Simulation summary

Within LC-ωPBE-D3(BJ)/SMD//B3LYP-D4, the cleavage of the Ge–Ge bond in the Ge cluster model GeF3-GeH3 by aqueous HF2⁻ (1 M etchant, 3 more waters treated explicitly, associative channel) (remark: this method missed its lab check; B3LYP-D4 and ωB97M-V disagree, so the saddle may be misplaced; ωB97M-V's barriers for Ge and SiGe are far above those from measured etch rates) is found to have a Gibbs energy barrier at 25 °C (largest rise from the reactants or any minimum reached first) of 146.8 kJ/mol and a log10 of the Eyring rate per bond in s⁻¹ (25 °C, 1 mol/L of etchant) of -12.9.

A missing zinc atom complexed with a copper dopant on a zinc site (v_Zn–Cu_Zn) in ZnO (charge 0, spin 3/2, about C1 symmetry, nucleus: Zn with 4 O at 1.94 to 2.01 Å, 4.57 Å from the atom with the most spin) was studied in PBEsol on HSE06 geometries (remark: another electronic state than HSE06's; sensitive to the k-mesh; the isotropic part lacks core polarization), where its isotropic ⁶⁷Zn hyperfine coupling a equals -4.04 MHz and its axial ⁶⁷Zn hyperfine coupling b (A∥ = a + 2b) equals -0.41 MHz.